## InGaZnO$_{4}$ in the amorphous phase, In atom (with a share of the trapped electrons; neighbours O at 2.15, 2.16, 2.27 and 2.43 Å; nearest metal Zn at 2.94 Å; 1.88 Å from the defect) at an O vacancy (charge 0; the missing O was bonded to 1 In and 2 Zn; nearest metals Zn at 1.9 Å, In at 1.9 Å, Zn at 2.3 Å, Ga at 2.8 Å and Ga at 3.0 Å)
r2SCAN ΔSCF results
remark: not checked against measurements; a learned potential made the glass
indium 3d core-level binding energy minus its mean value in the film without defects: -0.52 eV